Simulation summary

AlFeO₈V₂ [No. 2] by r²SCAN+U, with HSE06's ε∞ → static ε_r 38.5
α-BiFeO₃ by r²SCAN+U+rVV10, with HSE06's ε∞ → static ε_r 44.3 [observed: static permittivity = 30 (298 K, at 1 MHz)]
ordered Hf₀.₈₇₅Ti₀.₁₂₅O₂ [No. 115] by DFT-r2SCAN → static ε_r 33.5
FeO₆Rh₃ [No. 146] by r²SCAN+U, with PBEsol+U's ε∞ → static ε_r 23.1
Si28B4C31 [P-43m] by DFT-r2SCAN → static ε_r 9.6
rhombohedral AlF₃ by DFT-r2SCAN → static ε_r 4.8 [observed: static permittivity = 6]
Li₂S₃Ti [No. 2] by DFT-r2SCAN → static ε_r 47.2
BeO₄PRb [No. 33] by DFT-r2SCAN → static ε_r 6.2